First-principles data

Al substituting for Co at the coincidence interface of Si-terminated CoSi₂(111) with Si-terminated 3C-SiC(111), one solute atom per 1.10 nm², matched at 9:13 surface cells, rotated by 13.9°, SiC strained by 1.5% and 1.5%
functional: DFT (PBEsol)
remark: not checked against measurements; an idealized interface, with no sites tried inside the SiC
E_seg at the most stable segregation site, relative to a substitutional site in bulk CoSi₂ (negative if bound): -0.95 eV

Mn substituting for Si at the Σ3 (112)[1-10] symmetric tilt grain boundary in fluorite CoSi2, substituting for Si 2.4 Å from the boundary plane, one solute atom per 1.04 nm²
functional: DFT (r2SCAN)
remark: not checked against measurements
segregation energy relative to a substitutional site in bulk CoSi₂ (negative = favorable segregation): -0.18 eV

Ti substituting for Si at the coincidence interface of Si-terminated CoSi2(111) with two sheets of graphene, one solute atom per 1.10 nm², matched at 3:7 surface cells, rotated by 10.9°, graphene strained by 0.1% and 0.1%
functional: rev-vdW-DF2
remark: not checked against measurements; an idealized interface, with no sites tried inside the graphene
E_seg at the most stable segregation site, relative to a substitutional site in bulk CoSi₂ (negative if bound): -0.16 eV

substitutional C at a Si site of the coincidence interface joining Si-terminated CoSi₂(111) to body-centred cubic Ta(110), substituting on the most open Si site, one solute atom per 1.22 nm², matched at 5:8 surface cells, rotated by 24.7°, Ta strained by 0.5% and -1.5%
functional: DFT (r2SCAN)
remark: not checked against measurements; an idealized interface, with no sites tried inside the Ta
segregation energy relative to a substitutional site in bulk CoSi₂ (negative = favorable segregation): -2.09 eV

Si-terminated CoSi₂(111)/β-Si₃N₄(0001) coincidence interface with Ni on the Co site, one solute atom per 0.49 nm², matched at 4:1 surface cells, rotated by 0°, Si3N4 strained by -1.2% and -1.2%
functional: DFT (PBEsol)
remark: not checked against measurements; an idealized interface, with no sites tried inside the Si3N4; depends on the coverage, as the cell is narrow
E_seg at the most stable segregation site, relative to a substitutional site in bulk CoSi₂ (negative if bound): -0.15 eV